{"formula": "Al3Sc (scandium trialuminide)", "sg": "Pm-3m", "case": "free-standing [100] NW (diameter 2.16 nm), 88 atoms per unit cell, composition Al66Sc22, T = 300 K, transport along the wire axis", "xc": "DFT-r2SCAN", "remark": "not checked against measurements; the k-mesh may miscount a channel", "ballistic conductance (Fermi level shifted by -0.2 eV) [G₀]": 20.0, "ballistic conductance (Fermi level shifted by -0.1 eV) [G₀]": 17.4, "ballistic conductance (Fermi level shifted by +0.1 eV) [G₀]": 18.7, "ballistic conductance (Fermi level shifted by +0.2 eV) [G₀]": 18.5}